First-principles data

Within HSE06, the (110) surface of monoclinic magnesium pyrovanadate (Mg₂V₂O₇) [C2/m] (15.1 Å film) is found to have a mean nearest-neighbour distance of 1.755 Å, an extent of the slab's atomic coordinates along the surface normal of 14.52 Å and a minimum atomic pair distance r_min of 1.672 Å.